Calculations on KBr2F [Pmc21, #26] (gap: HSE06, wavelength: 589, thickness: 500) with an independent-particle absorption spectrum (r²SCAN, shifted to HSE06's gap) yield a theoretical absorption onset relative to the band gap of 0.75 eV, a real part of the complex refractive index at 589 nm of 1.85 and a birefringence at a wavelength of 589 nm of 0.476.

Calculations on Ba2Pd [R-3m, #166] with r²SCAN+rVV10 yield a ΔEf of -0.42 eV/atom.

Calculations on RaHBr [P-6m2, #187] with r2SCAN yield a theoretical bandgap energy of 3.44 eV.

Calculations on NaSbO3 [R-3c, #167] with HSE06 yield a theoretical bandgap energy of 2.82 eV. As measured, NaSbO3 (ilmenite, R-3) has a band gap of 3.6 eV.